DFT results

When Sr2Cu3Ga4Ge in No. 115 is calculated with HISS, the density of states within about 0.4 eV of the Fermi level is 0.316 states/eV per atom.

We ran DFT-PBEsol on Ru4RhNi3 in No. 44 and found that its volume is 12.4 Å³/atom.

We ran DFT-HSE06 on BeCd2ZnTe4 in No. 8 and found that its lattice constant a is 7.581 Å, its lattice constant b is 4.380 Å, its lattice constant c is 14.63 Å, its density is 5.536 g/cm³, its mean distance to the nearest neighbour is 2.629 Å and its mean distance from Be to its 4 nearest neighbours is 2.577 Å.

When Li2SrAsH in Cmcm is calculated with DFT-r2SCAN, the hole mass (harmonic mean over directions) is 0.404 m_e.

When As(Ti) in rock-salt TiC (1 out of 16) is calculated with DFT-r2SCAN, the substitution energy is 7.22 eV.

When a (100) slab of MgAg3ZnGa in No. 11 (film thickness 7.4 Å) is calculated with DFT-HSE06, the theoretical band gap is 0.00 eV.

We ran rMS-RPBEl on a (001) slab of ZrNiSi in No. 139 (film thickness 6.5 Å) and found that its surface energy is 1.95 J/m2.

When a (10-10) slab of In3Se in No. 166 (film thickness 3.4 Å) is calculated with r2SCAN+D3(BJ) (remark: doubtful), the density of states within about 0.2 eV of the Fermi level is 0.327 states/eV per atom.

When Nb(Al) in B2 RuAl (1 out of 16) is calculated with SevenNet-0 (machine-learned potential), the substitution energy is -0.01 eV.

When the (100) surface of CdHg4Se2Te3 in I-4m2 (6.8 Å film) is calculated with HSEsol, the electron affinity is 4.38 eV.

We ran DFT-r2SCAN on a neutral Pd vacancy (site 3 of 4) in Sc2HfPd9 in P4/mmm (24-atom cell) and found that its mean outward shift of the defect site's first shell of neighbours is -0.022 Å and its largest shift of a host atom is 0.038 Å.

We ran SG4 on Ti(Zr) in ZrNi2Si2 in No. 139 (1 out of 5) and found that its substitution energy is 1.09 eV.

We ran DFT-HSE06 on a (001) slab of YCo2In in No. 51 (film thickness 14.1 Å) (remark: doubtful: it includes the strain energy of another functional's geometry) and found that its surface energy is 0.97 J/m2.

When V(Ni)[0] (site 5 of 7) in CoPdNi14 in No. 38 (periodic cell with 48 atoms) is calculated with DFT-r2SCAN, the mean outward shift of the defect site's first shell of neighbours is -0.027 Å and the largest shift of a host atom is 0.088 Å.

When a (100)-oriented slab of Au2InSn (~8 Å slab cut parallel to {11-20} of the hexagonal parent structure, with Ag occupying the outermost In sites) is calculated with DFT-r2SCAN, the density of states within about 0.2 eV of the Fermi level is 0.350 states/eV per atom.

We ran r2SCAN+rVV10 on Vac(Zn)[0] in V4ZnC2S in No. 187 (periodic cell with 32 atoms) and found that its density of states within about 0.4 eV of the Fermi level is 0.632 states/eV per atom.

When BaPtPdIn2 in No. 129 is calculated with r2SCAN+SOC (remark: doubtful), the density of states within about 0.2 eV of the Fermi level is 0.594 states/eV per atom.

We ran PET-OMat-S+D3(BJ) (machine-learned potential) on CsRb3Sn4Bi4 in No. 8 and found that its volume is 41.1 Å³/atom.

We ran EAM (force field) on Co12Ni3Pd in P-6m2 and found that its elastic constant C44 is 59.22 GPa, its highest zone-centre vibration of the computed cell is 313.4 cm⁻¹, its energy of mixing from Co3Ni and Co3Pd in the P-6m2 structure is 3.611 meV/atom, its Poisson's ratio (Hill average) is 0.343, its longitudinal speed of sound in a polycrystal is 5.449 km/s and its transverse speed of sound in a polycrystal is 2.666 km/s.

When a (100) slab of PbSn2Te3 in No. 71 (film thickness 6.7 Å) is calculated with DFT-r2SCAN, the mean distance to the nearest neighbour is 3.119 Å, the distance between the film's outermost nuclei is 4.428 Å and the shortest distance between two atoms is 3.087 Å.

We ran HSE06+D3(BJ) on 3R-NbSe2 and found that its density of states within about 0.4 eV of the Fermi level is 0.596 states/eV per atom.

When LaSnSe in No. 129 is calculated with DFT-r2SCAN, the density of states within about 0.2 eV of the Fermi level is 0.444 states/eV per atom.

When Al substituting for Sn in BaAg2SnSe3Te in P1 (1 in 4) is calculated with PET-OMat-S (machine-learned potential), the substitution energy is -0.98 eV.

When a (100) slab of Sr2RuCuO6 in No. 87 (film thickness 7.9 Å) is calculated with DFT-r2SCAN (remark: doubtful), the work function is 5.41 eV.

We ran r2SCAN+D3(BJ) on a sheet of TeP2O6F2 in P-3 (1 layer) and found that its ionization potential is 7.60 eV.

When Li substituting for Mg (site 1 of 2) in CaMg6Y in P4/mmm (1 in 24) is calculated with DFT-PBEsol, the density of states within about 0.4 eV of the Fermi level is 0.756 states/eV per atom.

When a (11-20) slab of CsLi2BiBr6 in No. 148 (film thickness 6.9 Å) is calculated with DFT-r2SCAN, the ionization potential is 6.85 eV.

We ran DFT-r2SCAN on InAl3P2Sb2 in No. 5 and found that its bulk modulus is 67 GPa.

When a neutral S-on-Ag antisite in CsMgAgS2 in Cmme (30-atom cell, from the pure elements) is calculated with DFT-r2SCAN, the formation energy is 1.39 eV.

When BaSn2Te3 in P-3m1 is calculated with OFR2, the hole mass (harmonic mean over directions) is 0.184 m_e.

We ran r2SCAN+SOC on a neutral Ga vacancy (next to 3 P) in Ga4NP2Sb in P3m1 (32-atom cell) and found that its density of states within about 0.4 eV of the Fermi level is 0.131 states/eV per atom.

When V(Cu)[0] (site 4 of 5) in AuCu7Sn8 in No. 10 (supercell size: 32 atoms, reference: pure elements) is calculated with DFT-HSE06 (remark: doubtful: it includes the strain energy of another functional's geometry), the formation energy is 0.57 eV.